First-principles data

Formula; System; Functional; Remark; Initial-state term of ΔEB(B 1s) relative to B attached to 3 Cl in BCl3 gas [eV]
adsorbate-free β-Si3N4(10-10); "B atom (in BCl2; bonded to 2 Cl, and to N of the surface) of reacted BCl3 (split into BCl2 (on N) and Cl (on Si)), adsorbed at a surface density of 0.76 × 10¹⁴ per cm²"; r2SCAN ΔSCF on r2SCAN+rVV10 geometries; "not checked against measurements; other products may be lower"; -0.56